Simulation summary

## cluster of 5 tin atoms on adsorbate-free CoSi2(111) whose surface is a Si-Co-Si trilayer, unreacted adsorbed state
r2SCAN+rVV10 results
remark: this method missed its lab check; a larger cell may hold a lower, longer shape
energy difference between heaped or upright and flat-lying structures (former minus latter): 0.86 eV